Calculated properties

r2SCAN shifted to the HSE06 gap predicts that La4Zr3O12 (lanthanum zirconium oxide) in No. 1 has a n(589 nm) at 57° from the b axis of 2.05, a refractive index at 40° from [001] at a wavelength of 589 nm of 2.08 and a n(589 nm) at 35° from the b axis of 2.09.